First-principles data

According to HSEsol, the (110) surface of MnFePtNi3 in P4mm (5.6 Å film) has a net magnetic moment of 1.7 μB per atom.

At the GGA-PBEsol level, Ti₃Rh₆Fe₂Co in #12 shows a net magnetic moment of 0.4 μB per atom.